Computed values

Within r2SCAN+D4, SiH3F (P21/c) is found to have a density of 1.34 g/cm³ and a formation energy with respect to competing phases of 31 meV/atom. BaAl2Se2S2 (C2, monoclinic) was studied in HSE06 hybrid DFT, where its calculated electronic band gap equals 4.47 eV. Within PBEsol, quasi-harmonic to first order, ScPt2Al (P63/mmc, hexagonal) is found to have a PBEsol coefficient of linear thermal expansion (CLTE) at room temperature, averaged over the three axes of 9.4 10⁻⁶/K, an average linear thermal expansion coefficient from 300 to 1000 K calculated with PBEsol of 10.0 10⁻⁶/K, a Grüneisen γ (PBEsol, 300 K) of 1.96 and a thermal pressure coefficient αK_T at room temperature (PBEsol) of 4.60 MPa/K. Within DFT (PBE), Cs2ReCl6 (Fm-3m, cubic) is found to have a largest atomic magnetic moment of 1.77 μB, a saturation magnetization of 0.00 T and a FM stabilisation energy against the most favourable competing order of -6 meV per magnetic atom.